Computed values

formula; case; theory; remark; initial-state In 1s binding-energy shift (relative to its element's mean in the defect-free film) [eV]; initial-state In 1s binding-energy shift (relative to the same atom without the defect) [eV]
a-InGaZnO4; "In atom (bonded to 6 O; 3.02 Å from the defect) at interstitial H (charge +1; as a hydroxyl; nearest metals Ga at 2.5 Å, Zn at 2.5 Å, Zn at 2.7 Å, Ga at 2.8 Å and Ga at 3.0 Å)"; DFT-r2SCAN; "not checked against measurements; a learned potential made the glass; includes a lasting rearrangement of the glass; without the cell's charged background, about 0.2 eV higher per unit of positive charge; with the core hole its sign may differ"; -0.16; 0.14